Task: estimate the DD-r2SCAN result for K_i in low quartz (SiO2) (net spin moment: 0 μB for charge +1, 1 μB for charge 0) (remark: one charge is never the lowest (negative U); one vibration describes it poorly; from an extrapolated curve; such barriers missed their lab check, and real ones can be far lower).
Answer: classical capture barrier from the configuration-coordinate curves (electron capture at charge +1) 0.55 eV, Marcus capture barrier (electron capture at charge +1) 0.42 eV and Marcus capture barrier (hole capture at charge 0) 2.03 eV